CaAg2S2 (I41/amd, tetragonal) / r²SCAN / shear modulus: 20 GPa / Young's modulus: 53 GPa
InGaSnO5 (P2/m) / r²SCAN / shear modulus: 65 GPa / Young's modulus: 170 GPa
C6H4N6Se2 (P-1, triclinic) / r²SCAN+D4 / shear modulus: 10 GPa / Young's modulus: 24 GPa
Nb6Mn6Ge4BAs (P-62m, hexagonal) / r²SCAN / shear modulus: 97 GPa / Young's modulus: 242 GPa
V2Se9 (C2/c, monoclinic) / r²SCAN+rVV10 / shear modulus: 8 GPa / Young's modulus: 22 GPa
ordered Sr0.5Ca0.5AuAs (Imm2, orthorhombic) / r²SCAN / shear modulus: 23 GPa / Young's modulus: 63 GPa
Pt3Ga2As (Pnma, orthorhombic) / r²SCAN / shear modulus: 56 GPa / Young's modulus: 150 GPa
LiCoF4 (I41md) / r²SCAN+U / shear modulus: 18 GPa / Young's modulus: 51 GPa
ilmenite CdSnO3 (R-3) / r²SCAN / shear modulus: 49 GPa / Young's modulus: 134 GPa
ullmannite-type IrSbSe / r²SCAN+rVV10 / shear modulus: 92 GPa / Young's modulus: 229 GPa
monoclinic thallium gallium diselenide / r²SCAN / shear modulus: 10 GPa / Young's modulus: 26 GPa
trivanadium tetrasulfide (Pnnm, orthorhombic) / r²SCAN / shear modulus: 71 GPa / Young's modulus: 162 GPa
AgCu2SbS4 (I-42m, tetragonal) / r²SCAN+rVV10 / shear modulus: 20 GPa / Young's modulus: 56 GPa
Rh3CuAl4 (P4/mmm, tetragonal) / r²SCAN / shear modulus: 105 GPa / Young's modulus: 267 GPa
bismuth antimonide (Pnma, orthorhombic) / r²SCAN+D4 / shear modulus: 13 GPa / Young's modulus: 33 GPa
Ti3Pd8Zn2Sn3 (Pm-3m) / r²SCAN / shear modulus: 34 GPa / Young's modulus: 96 GPa